r2SCAN, on the structure from r2SCAN gives LiAlC2N4 (No. 15) an ion-clamped dielectric constant from the r2SCAN meta-GGA of 3.46.
r2SCAN, on the structure from HSE06 gives AgLu17Sr6O32 (No. 6) an ion-clamped dielectric constant from the r2SCAN meta-GGA of 4.07.